DFT results

- Al4GaNPAs3 (Cm): PBEsol V/N 19 Å³ per atom